Simulation summary

Within GGA-PBEsol, RbScCdF6 in P312 is found to have a shear modulus (Hill average) of 11.08 GPa, a Young's modulus (Hill average) of 29.36 GPa, an elastic constant C11 of 61.99 GPa, an elastic constant C12 of 37.80 GPa and an elastic constant C13 of 17.19 GPa. Within PET-OMAD-S (machine-learned potential), YLaCa₄Se₆ in No. 12 is found to have a shear modulus (Hill average) of 29.44 GPa, a Young's modulus (Hill average) of 74.98 GPa, a highest zone-centre vibration of the computed cell of 237.5 cm⁻¹, an energy of mixing from Ca2LaSe3 and Ca2YSe3 in the P-3m1 structure of 5.006 meV/atom, a Poisson's ratio (Hill average) of 0.273 and a longitudinal speed of sound in a polycrystal of 4.459 km/s. AgSe₂O₅ in No. 15 was studied in rVV10, where its shear modulus (Hill average) equals 13.67 GPa, its Young's modulus (Hill average) equals 34.99 GPa and its Poisson's ratio (Hill average) equals 0.280. Within rVV10, Hf3Sn2S5Se5 in P3m1 is found to have a shear modulus (Hill average) of 21.35 GPa, a Young's modulus (Hill average) of 53.57 GPa, an elastic constant C11 of 116.8 GPa, an elastic constant C12 of 27.66 GPa and an elastic constant C13 of 12.41 GPa. Within PET-OMAD-S (machine-learned potential), PbGe₃ in No. 12 is found to have a shear modulus (Hill average) of 22.04 GPa, a Young's modulus (Hill average) of 57.42 GPa, a highest zone-centre vibration of the computed cell of 261.9 cm⁻¹, a Poisson's ratio (Hill average) of 0.303, a longitudinal speed of sound in a polycrystal of 3.457 km/s and a transverse speed of sound in a polycrystal of 1.839 km/s. SnNi₂Sb in No. 187 was studied in PET-OMat-S (machine-learned potential), where its shear modulus (Hill average) equals 45.83 GPa, its Young's modulus (Hill average) equals 121.1 GPa, its elastic constant C11 equals 157.5 GPa, its elastic constant C12 equals 98.08 GPa, its elastic constant C13 equals 82.25 GPa and its elastic constant C33 equals 177.8 GPa. Within DFT-LDA, Sr₂SeF₂ in No. 139 is found to have a shear modulus (Hill average) of 29.40 GPa, a Young's modulus (Hill average) of 76.08 GPa, an elastic constant C11 of 127.6 GPa, an elastic constant C12 of 23.37 GPa and an elastic constant C13 of 35.59 GPa. Within PET-MAD-S 1.6 (machine-learned potential), ordered CuAl₀.₅Ga₀.₅O₂ in No. 164 (1/1 superlattice) is found to have a shear modulus (Hill average) of 79.80 GPa, a Young's modulus (Hill average) of 207.8 GPa, a highest zone-centre vibration of the computed cell of 777.1 cm⁻¹, a Poisson's ratio (Hill average) of 0.302, a longitudinal speed of sound in a polycrystal of 7.003 km/s and a transverse speed of sound in a polycrystal of 3.730 km/s. PtAgIrNb in No. 47 was studied in MACE-MPA-0 (machine-learned potential), where its shear modulus (Hill average) equals 85.75 GPa, its Young's modulus (Hill average) equals 228.3 GPa, its Poisson's ratio (Hill average) equals 0.331, its longitudinal speed of sound in a polycrystal equals 4.711 km/s, its transverse speed of sound in a polycrystal equals 2.367 km/s and its elastic Debye temperature equals 314.0 K. Cd4MgS5 in I-4m2 was studied in SevenNet-l3i5 (machine-learned potential), where its shear modulus (Hill average) equals 15.50 GPa, its Young's modulus (Hill average) equals 42.31 GPa, its elastic constant C11 equals 77.43 GPa, its elastic constant C12 equals 32.85 GPa, its elastic constant C13 equals 46.21 GPa and its elastic constant C33 equals 64.02 GPa. B₂NP in No. 115 was studied in PET-OMAD-S (machine-learned potential), where its shear modulus (Hill average) equals 187.8 GPa, its Young's modulus (Hill average) equals 440.1 GPa, its elastic constant C11 equals 438.7 GPa, its elastic constant C12 equals 61.16 GPa, its elastic constant C13 equals 134.3 GPa and its elastic constant C33 equals 491.1 GPa. Within PET-MAD-S 1.6 (machine-learned potential), Ca₂BaF₆ in No. 71 is found to have a shear modulus (Hill average) of 30.44 GPa, a Young's modulus (Hill average) of 80.43 GPa, a Poisson's ratio (Hill average) of 0.321, a longitudinal speed of sound in a polycrystal of 5.407 km/s, a transverse speed of sound in a polycrystal of 2.777 km/s and an elastic Debye temperature of 371.4 K. Within MACE-MPA-0 (machine-learned potential), Al₂MgSeSTe₂ in No. 1 is found to have a shear modulus (Hill average) of 17.28 GPa, a Young's modulus (Hill average) of 44.42 GPa, a Poisson's ratio (Hill average) of 0.285, a longitudinal speed of sound in a polycrystal of 3.976 km/s, a transverse speed of sound in a polycrystal of 2.180 km/s and an elastic Debye temperature of 235.5 K. AgAu₃Cs₄ in No. 25 was studied in MACE-MPA-0 (machine-learned potential), where its shear modulus (Hill average) equals 6.04 GPa, its Young's modulus (Hill average) equals 15.58 GPa, its Poisson's ratio (Hill average) equals 0.290, its longitudinal speed of sound in a polycrystal equals 1.869 km/s, its transverse speed of sound in a polycrystal equals 1.016 km/s and its elastic Debye temperature equals 95.84 K. Within SevenNet-0 (machine-learned potential), Sn₂Sc₆O in No. 225 is found to have a shear modulus (Hill average) of 12.62 GPa, a Young's modulus (Hill average) of 35.93 GPa, an elastic constant C11 of 83.76 GPa, an elastic constant C12 of 75.91 GPa, an elastic constant C44 of 26.11 GPa and a Poisson's ratio (Hill average) of 0.424. laurite (RuS₂) was studied in r²SCAN, where its shear modulus (Hill average) equals 131.8 GPa, its Young's modulus (Hill average) equals 318.6 GPa, its elastic constant C11 equals 430.2 GPa, its elastic constant C12 equals 58.74 GPa and its elastic constant C44 equals 104.4 GPa. Co₉TiTa₂ in No. 164 was studied in MACE-MPA-0 (machine-learned potential), where its shear modulus (Hill average) equals 103.6 GPa, its Young's modulus (Hill average) equals 269.0 GPa, its highest zone-centre vibration of the computed cell equals 279.9 cm⁻¹, its energy of mixing from TiCo3 and TaCo3 in the Pm-3m structure equals -2.925 meV/atom, its Poisson's ratio (Hill average) equals 0.298 and its longitudinal speed of sound in a polycrystal equals 5.773 km/s. CdSbSe₃ in No. 148 was studied in rVV10, where its shear modulus (Hill average) equals 12.13 GPa, its Young's modulus (Hill average) equals 31.93 GPa, its elastic constant C11 equals 64.73 GPa, its elastic constant C12 equals 26.96 GPa, its elastic constant C13 equals 15.15 GPa and its elastic constant C33 equals 34.18 GPa. AlGa₂N₂As in No. 44 was studied in PET-OMat-S (machine-learned potential), where its shear modulus (Hill average) equals 65.24 GPa, its Young's modulus (Hill average) equals 164.0 GPa, its Poisson's ratio (Hill average) equals 0.257, its Vickers hardness (empirical estimate) equals 9.852 GPa, its longitudinal speed of sound in a polycrystal equals 6.274 km/s and its transverse speed of sound in a polycrystal equals 3.587 km/s. Pt₄FeMnTi₂ in No. 65 was studied in PET-OMat-S (machine-learned potential), where its shear modulus (Hill average) equals 91.96 GPa, its Young's modulus (Hill average) equals 217.2 GPa, its highest zone-centre vibration of the computed cell equals 248.4 cm⁻¹, its energy of mixing from TiFePt2 and TiMnPt2 in the I4/mmm structure equals 0.032 meV/atom, its Poisson's ratio (Hill average) equals 0.181 and its longitudinal speed of sound in a polycrystal equals 4.093 km/s. Within MACE-MPA-0 (machine-learned potential), CdNi₂Ca in No. 166 is found to have a shear modulus (Hill average) of 19.59 GPa, a Young's modulus (Hill average) of 52.13 GPa, an elastic constant C11 of 118.7 GPa, an elastic constant C12 of 77.24 GPa, an elastic constant C13 of 19.67 GPa and an elastic constant C33 of 55.01 GPa. ordered CuTa₀.₅Nb₀.₅O₃ in No. 12 was studied in MACE-MPA-0 (machine-learned potential), where its shear modulus (Hill average) equals 23.56 GPa, its Young's modulus (Hill average) equals 62.10 GPa, its highest zone-centre vibration of the computed cell equals 863.9 cm⁻¹, its energy of mixing from CuNbO3 and CuTaO3 in the C2/m structure equals 4.190 meV/atom, its Poisson's ratio (Hill average) equals 0.318 and its longitudinal speed of sound in a polycrystal equals 3.953 km/s. Rh₃Ru in No. 123 was studied in PET-OMat-S (machine-learned potential), where its shear modulus (Hill average) equals 155.8 GPa, its Young's modulus (Hill average) equals 389.3 GPa, its elastic constant C11 equals 500.8 GPa, its elastic constant C12 equals 98.63 GPa, its elastic constant C13 equals 181.2 GPa and its elastic constant C33 equals 410.0 GPa. Within PET-MAD-S 1.6 (machine-learned potential), Ti₈CN in No. 225 is found to have a shear modulus (Hill average) of 63.34 GPa, a Young's modulus (Hill average) of 167.7 GPa, a highest zone-centre vibration of the computed cell of 605.5 cm⁻¹, an energy of mixing from Ti4N and Ti4C in the Pm-3m structure of -1.885 meV/atom, a Poisson's ratio (Hill average) of 0.324 and a longitudinal speed of sound in a polycrystal of 7.257 km/s.